DFT results

crystal  space group  case  functional  result
ordered TiSi$_{0.5}$Ge$_{0.5}$  P$\bar{6}$m2, No. 187  -  DFT-PBEsol  unit cell dimension a 3.480 Å; unit-cell parameter c 6.454 Å; crystal density 4.818 g/cc; nearest-neighbor distance averaged over all atoms 2.567 Å; minimum nearest-neighbour distance 2.557 Å
C15 ZrCo$_2$  -  point defect W$_{\mathrm{Co}}$, 1/16 substitution  DFT-r2SCAN  unit cell dimension a 6.901 Å; average distance from the dopant site to its 6 nearest neighbors 2.437 Å; relative change in volume per atom 2.756 %